First-principles data

| Compound | Case | Functional | Remark | NQCC C_Q for ¹⁷O [MHz] |
|---|---|---|---|---|
| InGaZnO4 (amorphous, quench rate = 3 K/ps) | O atom (bonded to 1 In, 2 Ga and 1 Zn; 3.57 Å from the defect) at an O vacancy (charge 0; the missing O was bonded to 1 In, 1 Ga and 2 Zn; nearest metals Zn at 1.4 Å, Zn at 1.7 Å, In at 2.3 Å, Ga at 2.7 Å and Ga at 3.1 Å) | HSE06 on r2SCAN geometries | such values missed their lab check; a learned potential made the glass; includes a lasting rearrangement of the glass | 3.63 |